Calculated properties

Pd2Si (P31m), substitutional Ca on the Pd site (Ca_Pd) (4-fold site), 1-in-18 replacement by r²SCAN → lattice parameter c 3.491 Å, mean dopant-site bond length (CN = 4) 2.840 Å, relative change in mean atomic volume 4.960 %
stannite Cu2HgGeS4 (I-42m), substitutional Au on the Hg site (Au_Hg), 1-in-4 replacement by r²SCAN (remark: doubtful) → lattice parameter c 10.46 Å
MnCo5Ge3 (P63/mcm), Zn substituting for Co (11-fold site), 1 in 20 by r²SCAN (remark: not the ground state; doubtful: the cells may differ in a second way, such as a distortion that only some of them made, so their differences needn't come from the stated change) → lattice parameter c 5.070 Å, relative change in mean atomic volume 1.528 %
Zr6C2N (P-31m), substitutional Hf on the Zr site (Hf_Zr), 1-in-18 replacement by r²SCAN → lattice parameter c 5.376 Å, mean dopant-site bond length (CN = 3) 2.260 Å, relative change in mean atomic volume -0.277 %
WVS3Se (P3m1), I substituting for S (site 1 of 6), 1 in 18 by r²SCAN+D3(BJ) (remark: doubtful) → lattice parameter c 24.83 Å
WPtAl (I-4m2), substitutional Ge on the Al site (Ge_Al) (next to 6 Pt and 6 W), 1-in-8 replacement by r²SCAN → lattice parameter c 22.36 Å, mean dopant-site bond length (CN = 12) 2.830 Å, relative change in mean atomic volume 0.692 %
ordered chalcopyrite ZnSnP2, substitutional Br on the P site (Br_P), with 25% bromine by HSE06 → lattice parameter c 10.90 Å, mean dopant-site bond length (CN = 4) 2.890 Å, relative change in mean atomic volume 3.319 %
LiNbO2 (P63/mmc), substitutional W on the Li site (W_Li), 1-in-8 replacement by r²SCAN (remark: doubtful) → lattice parameter c 10.40 Å